DFT results

Crystal	Space group	Case	Method	Ionisation energy [eV]
monoclinic In4GaAs4Sb	No. 8	(010) surface, 8.6 Å thick film	r²SCAN	5.07